Computed values

[DFT-r2SCAN] zinc-blende GaAs, hafnium at the gallium position, lowest formation energy configuration for each q (remark: one charge would lose its carrier to a band): ε(+1/0) − E_v = 1.08 eV, pressure coefficient of ε(+1/0) − E_V = -7 meV/GPa, linear pressure coefficient of E_CBM − ε(+1/0) = 118 meV/GPa
[HSE06 ΔSCF on r²SCAN+rVV10 geometries] amorphous SiO2 with 2.1 OSiMe3 and 2.1 OH per nm², C atom (in C11H20O2; bonded to 4 C; one of 2 alike) of reacted 2,2,6,6-tetramethyl-3,5-heptanedione (enol) (turned into C12H23O2 (with CH3 from the slab, on Si)), coverage 0.69 per nm² (remark: not checked against measurements; one small patch, and a learned potential made the glass; the surface is metastable, as it has a lower form; other products may be lower): core-level C 1s binding-energy shift (relative to C bonded to 4 C in gaseous Hthd, a mean over 2 such atoms) = -1.32 eV
[DFT-r2SCAN] amorphous indium-zinc oxide (1:1 In:Zn), Zn atom (bonded to 6 O; 2.90 Å from the defect) at interstitial H (charge +1; as a hydroxyl; nearest metals Zn at 2.5 Å, Zn at 2.5 Å, Zn at 2.5 Å, In at 2.7 Å and In at 2.8 Å) (remark: not checked against measurements; a learned potential made the glass; includes a lasting rearrangement of the glass; without the cell's charged background, about 0.2 eV higher per unit of positive charge; with the core hole its sign may differ): initial-state zinc 1s core-electron binding energy minus its mean value in the film without defects = -0.23 eV, initial-state Zn 1s core-level binding energy shift relative to the same atom in the defect-free structure = 0.26 eV
[HSE06 on r²SCAN+rVV10 geometries] wz-AlN:Ga,Gd with 16.7% Ga and 16.7% Gd as percentages of all cation sites, fully relaxed, one Al32Ga8Gd8N48 SQS, lowest unconstrained polarization switching pathway found for 48 f.u. (remark: not checked against measurements): ferroelectric switching energy barrier = 63.0 meV per formula unit
[DFT-r2SCAN] S-decorated O vacancy near the interface of amorphous La2O3 on amorphous SiO2, 1.8 Å deep in a-La2O3, measured from interface 1 (remark: one site in one model; the defect moves or rebonds away from this site; includes a wider rearrangement of the stack; an unsure charge correction; its depth differs with its charge; the same calculation in HSE06 missed its lab check): trap energy E_T − E_V for the +2/0 transition, with respect to the a-La2O3 valence band = 1.59 eV
[r²SCAN+rVV10] clean (2×2)-reconstructed InN(0001) with indium adatoms, neutral Sn atom on In's site, cell cross-section 1.30 nm² parallel to the surface (remark: this method missed its lab check; its electronic state is in doubt; the polar slab has an unscreened field): threefold-site surface segregation energy relative to the fifth atomic layer (negative if favorable) = 0.10 eV
[r²SCAN on HSE06 geometries] c-BN, missing boron atom adjacent to hydrogen in an interstitial position, charge +1, spin 3/2, about C3v symmetry, nucleus: B with 4 N at 1.53 to 1.57 Å, 1.53 Å from the atom with the most spin, mean of 3 alike (remark: a state with opposed spins is lower; not HSE06's ground state; in a test radical the isotropic part was over 25% off the all-electron value): isotropic ¹¹B hyperfine coupling constant = -8.10 MHz, A_dip(¹¹B) (A∥ = A_iso + 2A_dip) = 0.95 MHz
[harmonic transition-state theory on optB88-vdW//rev-vdW-DF2] the reaction O2* → 2 O* on Ir(111) precovered with 2.5 Me-amd per nm², 1.61 nm² cell, Me-amd: N,N'-dimethylacetamidinate (remark: the same calculation in rev-vdW-DF2 missed its lab check on clean surfaces' barriers; any barrier to entering the layer is left out): common logarithm of the reaction probability per surface collision from the gas phase at 300 °C, layer blocking not included = 0.0
[PBEsol on r²SCAN geometries] ZrC [No. 225], Ni impurity, element-rich limits at μ_i = μ_i(pure element) or where a vacancy formation energy reaches zero, other compounds neglected (remark: not checked against measurements): equilibrium E_a for interstitial diffusion from the ground-state site, Zr-rich = 3.41 eV, equilibrium E_a for interstitial diffusion from the ground-state site, C-rich = 2.44 eV
[r²SCAN+rVV10] InGaZnO4 (amorphous, surface OH: 6.9 nm⁻²), band of the bend of OH bonded to two Zn (the lower in wavenumber of 2 such; 2 modes per cell) at the reacting site after the step O-MoO2Cl* + H2O → O-MoO2(OH)* + HCl (earlier: MoO2Cl2 binds at O-H and loses Cl as HCl), cell covering 1.2 square nanometres (remark: such values missed their lab check in r2SCAN+rVV10; one small patch, and a learned potential made the glass; the product may have lower forms): harmonic vibrational frequency (intensity-weighted average) = 767 cm⁻¹, harmonic freq. (deuterated, H → D) = 579 cm⁻¹
[DFT-PBEsol] β-Si3N4(0001) with 6.0 NH2/nm² and 6.0 NH/nm², band of the twist of NH2 bonded to Hf and Si (mixed with the wag of NH2 bonded to Hf and Si; the higher in wavenumber of 2 such; one mode per cell) at the reacting site before the step N-HfCl(NH2)2* + NH3 → N-Hf(NH2)3* + HCl (earlier: HfCl4 binds at N-H and loses Cl as HCl, then NH3 replaces the grafted group's Cl with NH2, releasing HCl (twice)), cell covering 1.5 square nanometres (remark: not checked against measurements; rough, from few k-points): infrared intensity per cell, sum of the two in-plane polarizations = 71 km/mol
[r²SCAN+rVV10] bare (0001)-oriented Ru, band of the rock of CH3 bonded to Ru and Si (mixed with the rock of CH3 bonded to Si; the highest in wavenumber of 3 such; one mode per cell) at the reacting site before the step SiMe3* → SiMe2* + Me* (earlier: SiMe3(NMe2) dissociates at its bond to NMe2), cell covering 1.0 square nanometres: relative weight of the specified vibration in the band = 48 %
[HSE06 on r²SCAN geometries] amorphous indium-gallium oxide (2:1 In:Ga), O atom (bonded to 3 In; 3.78 Å from the defect) at interstitial H (charge +1; as a hydroxyl; nearest metals In at 2.5 Å, In at 2.5 Å, In at 2.6 Å, In at 2.9 Å and Ga at 3.0 Å) (remark: such values missed their lab check; a learned potential made the glass): C_Q (e²qQ/h) of ¹⁷O = 5.08 MHz
[RPBE on r²SCAN geometries] TiSi2 [No. 63], K impurity, element-rich limits at μ_i = μ_i(pure element) or where a vacancy formation energy reaches zero, other compounds neglected (remark: the same calculation in r2SCAN missed its lab check): equilibrium activation energy for diffusion by the Si vacancy mechanism, relative to its most stable site (Ti-rich limit) = 0.34 eV, equilibrium activation energy for diffusion by the Si vacancy mechanism, relative to its most stable site (Si-rich limit) = 1.96 eV
[HSE06 ΔSCF] m-HfO2(001)/a-SiO2 heterostructure, O atom (bonded to 2 Si at 1.70 to 1.71 Å and 1 Hf at 2.43 Å; 1.6 Å from the defect's centre; 0.5 Å into the amorphous SiO2 from the interface) at an O vacancy (charge +2; 0.6 Å into the amorphous SiO2 from the interface) in a stack (remark: atoms' shifts narrowly missed their lab check; one small model of the interface; atoms move off their sites): ΔBE (O 1s, same atom, with defect minus without) = 2.75 eV
[LDA on r²SCAN+rVV10 geometries] a free-standing (001) film of 8 cation layers cut from polar orthorhombic (Pca21) ZrO2, polar axis c, with 1 × (OH⁻ added on the positive face and H⁺ added on the negative face) per 27 Å² cell (remark: not checked against measurements; rough, as the bare film leaves this phase): H2O uptake energy of the bare film, normalised to the number of charge pairs placed on its faces (negative if favourable) = -1.280 eV
[r²SCAN+rVV10] a-Al2O3 functionalized with OH at 7.2 groups/nm², O atom (bonded to C and Ti; one of 2 alike) of intact adsorbed Ti(OiPr)4, adsorption density 0.45 nm⁻² (remark: one small patch, and a learned potential made the glass; the surface is metastable, as it has a lower form; a bond of the surface opens): d(O–C) = 1.42 angstrom, d(O–Ti) = 1.79 angstrom, z coordinate relative to the highest non-hydrogen atom of the slab without adsorbate = 2.1 angstrom
[PBEsol (partly with r²SCAN force constants) + T-matrix] 4H-SiC, nitrogen in an interstitial position, 4H, charge state 0, 1 unpaired electron(s) (remark: not checked against measurements; leaves out scattering by the defect's spin or reorientation; from a small supercell, whose images affect the defect strongly): lowest-lying phonon scattering resonance frequency, phase-shift derived, sharp or broad = 5.4 THz
[r²SCAN+rVV10] Si27C18O45H54 model of porous organosilicate glass (SiCOH) with two methyls for every three silicon atoms, reaction Si-CH3 + HBr → Si-Br + CH4 of one molecule with one Si-CH3 bond, one site picked for a low-lying product, d(Si–C) = 1.84 Å, attacked Si bound to 3 O + 1 C, leaving C to 3 H + 1 Si, ∠Si–C–X = 110°, 111°, 111° (remark: barely checked against measurements; the glass is a bond-switching model; probably about 0.2 eV too low, to judge by coupled cluster on molecules): barrier height ΔE‡ relative to the infinitely separated molecule and glass = 1.46 eV, activation energy relative to the molecule's lowest-energy state next to the bond = 1.70 eV
[ωB97X-D3(BJ)] reactant complex of the gas-phase abstraction Rh(Me-amd)(CO)2 + CH3 → Rh(CH3NC(CH3)NCH2)(CO)2 + CH4, doublet; Me-amd: N,N'-dimethylacetamidinate: interatomic distance R(C-H) for the bond cleaved during the reaction = 1.16 angstrom, bond order (Mayer) of the C–H bond broken on going from reactants to products = 0.76, C-H bond distance (bond that forms during the reaction) = 2.62 angstrom, Mayer bond index of the C-H bond that the reaction creates = 0.00
[HSE06-D3(BJ)//r²SCAN+rVV10] fluorinated w-ZnO(10-10) (11.9 F/nm²), ligand transfer F* + Zn(acac)2 → acac* + ZnF(acac), which hands acac to a top Zn atom (originally bonded to 4 F and 1 O), simulation cell with a 1.34 nm² cross-section parallel to the surface (remark: r2SCAN+rVV10 missed its lab check on barriers; a higher saddle may lie on the way; a lower path may exist; crowded by its periodic images; the saddle may be that of another motion; the surface is metastable, as it has a lower form): ΔE‡ relative to the adsorbed state = 0.79 eV, TS energy relative to separated reactants = -0.71 eV, E_TS − E_products(ads) = 0.93 eV
[r²SCAN+rVV10] EtSH adsorbed on bare Si(111), with adatoms and rest atoms (2×2), adsorbed as the whole molecule, 0.65 per square nanometre (remark: at best metastable, as a reacted form is lower in r2SCAN+rVV10): shortest adsorbate–surface S–Si distance = 2.49 angstrom, maximum change in S–C bond length upon adsorption = 0.014 angstrom
[r²SCAN+rVV10] GaF3(01-12) at its sixfold site, ligand transfer F* + TiCl4 → Cl* + TiFCl3, which hands Cl to a top Ga atom (originally bonded to 6 F), 2.01 nm² cell (remark: this method missed its lab check on barriers; a higher saddle may lie on the way; a more strongly bound state lies off this path; the saddle covers only part of the step; the saddle may be that of another motion): E_a,overall (largest rise from any state to a later one, incl. desorption) = 1.41 eV
[DFT-r2SCAN] near-interface V_Ga-2H complex at Al2O3 on GaN(0001), d = 3.4 Å into GaN, interface 1: Ga-polar GaN(0001)/Al2O3 (remark: one site in one model; the defect moves or rebonds away from this site; includes a wider rearrangement of the stack; not checked against measurements): defect passivation energy with a reservoir of H2 molecules and a mid-gap Fermi level in GaN (negative for an exothermic reaction) = -5.00 eV